Computed values

potassium beryllium phosphate in Pna2$_{1}$, No. 33 / r2SCAN0 / calculated smallest valence-to-conduction band separation at the same k-point: 8.35 eV / density ρ: 2.76 g cm⁻³ / decomposition energy (negative if stable): -90 meV/atom